Calculated properties

* K3Na3PbCl8 in R-3m: r2SCAN+rVV10 Na quadrupolar coupling constant C_Q (absolute value) 0.326 MHz, highest nuclear quadrupole resonance frequency of sodium 0.168 MHz, principal component of the electric field gradient at the lead site 2.36 ×10²¹ V/m², EFG asymmetry parameter η at the Pb site 0.00
* Zr4PdGa in No. 97: r2SCAN Pd quadrupolar coupling constant C_Q (absolute value) 42.6 MHz, highest nuclear quadrupole resonance frequency of palladium 12.8 MHz, principal component of the electric field gradient at the gallium site 6.24 ×10²¹ V/m², EFG asymmetry parameter η at the Ga site 0.00, Ga quadrupolar coupling constant C_Q (absolute value) 25.8 MHz, highest nuclear quadrupole resonance frequency of gallium 12.9 MHz
* RbGaAs in C2/m: r2SCAN+rVV10 Ga quadrupolar coupling constant C_Q (absolute value) 15.2 MHz, highest nuclear quadrupole resonance frequency of gallium 8.33 MHz, principal component of the electric field gradient at the arsenic site -8.75 ×10²¹ V/m², EFG asymmetry parameter η at the As site 0.12, As quadrupolar coupling constant C_Q (absolute value) 65.8 MHz, highest nuclear quadrupole resonance frequency of arsenic 33.0 MHz
* BaPtInSn2 in No. 44: r2SCAN In quadrupolar coupling constant C_Q (absolute value) 299 MHz, highest nuclear quadrupole resonance frequency of indium 49.6 MHz
* C8H14N2O7S2 in P2/c: r2SCAN+rVV10 S quadrupolar coupling constant C_Q (absolute value) 38.7 MHz, highest nuclear quadrupole resonance frequency of sulfur 21.3 MHz
* Ca2Pd4Sn3Ge in No. 115: r2SCAN Ge quadrupolar coupling constant C_Q (absolute value) 35.7 MHz, highest nuclear quadrupole resonance frequency of germanium 5.96 MHz
* TiTa2W2Mo4 in No. 12: r2SCAN Ta quadrupolar coupling constant C_Q (absolute value) 270 MHz, highest nuclear quadrupole resonance frequency of tantalum 56.1 MHz, principal component of the electric field gradient at the tungsten site -1.70 ×10²¹ V/m², EFG asymmetry parameter η at the W site 0.42
* NbZnGa2 in No. 123: r2SCAN Zn quadrupolar coupling constant C_Q (absolute value) 12.5 MHz, highest nuclear quadrupole resonance frequency of zinc 3.76 MHz, principal component of the electric field gradient at the gallium site 7.34 ×10²¹ V/m², EFG asymmetry parameter η at the Ga site 0.41, Ga quadrupolar coupling constant C_Q (absolute value) 30.4 MHz, highest nuclear quadrupole resonance frequency of gallium 15.6 MHz